DFT results

crystal	space group	system	method	result
W5Mo2	I4/mmm	Nb substituting for Mo, 25% Nb	DFT (PBE)	unit-cell edge length a 3.185 Å; unit-cell edge length c 22.29 Å; average distance from the dopant site to its 8 nearest neighbors 2.768 Å; per-atom volume change ΔV/V0 0.906 %
ZrTi2N3	P-3m1	-	r2SCAN meta-GGA	unit-cell edge length a 3.087 Å; unit-cell edge length c 7.548 Å; mass per unit volume 6.105 g/cm³; average distance from each atom to its closest neighbor 2.164 Å; separation of the closest pair of atoms 2.145 Å
YScAlN3	P3m1	O_N center (next to 3 Al and 3 Sc), 1 in every 12 substituted	DFT (PBE)	unit-cell edge length a 3.194 Å; unit-cell edge length c 7.812 Å; average distance from the dopant site to its 6 nearest neighbors 2.271 Å; per-atom volume change ΔV/V0 -0.415 %
CuAu-type InGaP2	-	-	DFT (PBEsol)	unit-cell edge length a 3.990 Å; unit-cell edge length c 5.689 Å